compound & symmetry & case & method & result \\
\hline
Fe6Ga2BC & R-3m & - & DFT (r2SCAN) & V/N 11.6 Å³ per atom \\
orthorhombic VTi$_2$GaO$_8$(0 0 1) surface & Cmce & against: Si & band alignment (HSE06, as a correction to r²SCAN+rVV10) & HSE06 conduction band offset relative to silicon -1.59 eV; energy barrier for hole transfer from silicon calculated with the HSE06 hybrid functional 2.88 eV; HSE06 carrier barrier min(ΔE$_c$, ΔE$_v$) from Si -1.59 eV \\
trigonal ZrHf$_2$Ge$_2$C$_2$ & P$\bar{3}$m1 & - & DFT (r2SCAN) & V/N 15.2 Å³ per atom \\
cubic InTlCl$_2$(2 1 0) surface & P2$_1$3 & - & DFT (r2SCAN) & specific surface energy 0.16 J/m^2 \\
SrZn11 & I41/amd & (310) surface & DFT (r2SCAN) & specific surface energy 1.06 J/m^2 \\
tetragonal MnCoN$_2$ & I$\bar{4}$2d & - & DFT (r2SCAN) & crystal density 5.74 g/cm3; energy above the lowest-energy combination of other phases 52 meV per atom; cohesive energy 4.63 eV per atom; electronic density of states at the Fermi level N(E$_F$) 0.27 per eV per atom \\
rhombohedral RhSc$_6$LiBr$_{12}$ & R$\bar{3}$ & - & hybrid DFT (HSE06) & computed direct gap E$_g$^dir 0.69 eV \\
orthorhombic SnWTi$_7$O & C222$_1$ & - & DFT (r2SCAN) & total magnetic moment per atom 0.00 μB per atom \\